scandium tantalate in Cmmm, #65, uniaxial strain ε = -1% along [010] / DFT-PBEsol / distance from Sc to its farthest first-shell neighbor: 2.119 angstrom / average transverse strain: 0.131 %
thortveitite-type scandium pyrogermanate, at 6 GPa / DFT-HSE06 / distance from Sc to its farthest first-shell neighbor: 2.155 angstrom / volumetric strain: -3.634 %
Sc2S3 in Fddd, -1.2% biaxial strain in the (001) plane / DFT-HSE06 / distance from Sc to its farthest first-shell neighbor: 2.606 angstrom / strain perpendicular to the (001) plane: 0.621 %
ScTaC$_2$ in Pmmn, #59, uniaxial strain ε = -3% along [100] / DFT-r2SCAN / distance from Sc to its farthest first-shell neighbor: 2.329 angstrom / average transverse strain: 0.608 %
ordered Y$_3$Sc$_{0.5}$Ga$_{0.5}$N$_4$ in P2/m, #10, (001) biaxial strain, ε = +1.5% / DFT-r2SCAN / distance from Sc to its farthest first-shell neighbor: 2.384 angstrom / strain perpendicular to the (001) plane: -0.738 %
Sc$_3$Hf$_2$ZrRu$_3$Ir$_3$ in Imm2, #44 / DFT-r2SCAN / distance from Sc to its farthest first-shell neighbor: 2.808 angstrom
ScSe$_3$ in Cmcm, #63, uniaxial strain ε = +2.4% along [010] / r2SCAN+D3(BJ) / distance from Sc to its farthest first-shell neighbor: 2.964 angstrom / average transverse strain: -0.102 %
Sc$_4$P$_3$S in Cmmm, #65 / DFT-r2SCAN / distance from Sc to its farthest first-shell neighbor: 2.675 angstrom